Computed values

An O atom (bonded to 1 In and 2 Ga; 2.70 Å from the defect) at an O vacancy with one H 3.9 Å away (charge -1; as H on metal; the missing O was bonded to 2 In and 1 Zn; the metals nearest to the vacant site are Ga at 1.1 Å, Zn at 1.8 Å, Zn at 2.0 Å, In at 3.3 Å and Zn at 3.4 Å) in a-In–Ga–Zn–O with cation ratio In:Ga:Zn = 3:1:1 was studied in DFT-r2SCAN (remark: such values missed their lab check; a learned potential made the glass; it may ionize in a larger cell; metals trap two of the electrons, and in HSE06 such forms are almost never as stable as charge +1), where its quadrupole coupling C_Q of ¹⁷O equals 5.94 MHz and its field-gradient asymmetry η equals 0.31.
Within HSE06 on r2SCAN+rVV10 geometries, layered hexagonal (held flat) ZnO with Sn on 2.08% of the cation sites and compensating vacancies on 2.08% of the cation sites (stress-free, one quasi-random Zn46SnO48 cell) (remark: this method missed its lab check) is found to have a theoretical band gap (counting any defect levels) of 2.71 eV.
The Fe_Ga–F_O pair in monoclinic Ga2O3 (charge +1, spin 5/2, on the O site with 3 Ga at a mean 1.91 Å and the Ga site with 6 O at a mean 2.00 Å, about C1 symmetry, nucleus: O with 3 Ga at 1.87 to 2.14 Å and 1 Fe at 2.02 Å, 2.02 Å from the atom with the most spin) was studied in DFT-HSE06, where its net p spin on the atom (in its PAW sphere) equals 0.075 electrons.
a 2-atom Pt cluster on hydroxylated monoclinic HfO2(-111), with 2.3 terminal OH and 2.3 bridging OH per nm² (lowest form found, unreacted with the surface) was studied in DFT-PBEsol (remark: the same calculation in r2SCAN+rVV10 missed its lab check; rests on an intact structure that is metastable against reacting with the surface), where its binding energy per atom against isolated adatoms (positive if bound) equals -0.47 eV, its energy to detach one atom as an isolated adatom equals -0.95 eV and its energy per atom relative to the bulk metal equals 2.73 eV.